Simulation summary

BaCu3O6Sr2 (P4/mmm, No. 123) by r²SCAN+U -> mean atomic volume 15.0 A^3/atom
La4SiZn3 (P4/mmm, No. 123) by r2SCAN meta-GGA -> mean atomic volume 26.4 A^3/atom
Y3ScP4 (P2/c) by r2SCAN meta-GGA -> mean atomic volume 21.9 A^3/atom
MnNa4Sc3Te8 (R-3m, No. 166) by r²SCAN+rVV10 -> mean atomic volume 28.1 A^3/atom
Ag2HfF8 (P-3m1) by r2SCAN meta-GGA -> mean atomic volume 15.0 A^3/atom
GaNiZn2 (P63/mmc, No. 194) by r2SCAN meta-GGA -> mean atomic volume 13.7 A^3/atom
Rh2Pd5Pt5 (C2/m) by r2SCAN meta-GGA -> mean atomic volume 15.0 A^3/atom
Cs2HgPu3O12 (P-1) by r²SCAN+U -> mean atomic volume 18.2 A^3/atom
YMgAu4Ga2 (R-3m) by r2SCAN meta-GGA -> mean atomic volume 18.7 A^3/atom
GeNi8Sc3 (R3m, No. 160) by r2SCAN meta-GGA -> mean atomic volume 13.1 A^3/atom
GeRb4S6Si (Cm, No. 8) by r²SCAN+rVV10 -> mean atomic volume 29.5 A^3/atom
AmBa4O5 (I4, No. 79) by r2SCAN meta-GGA -> mean atomic volume 20.3 A^3/atom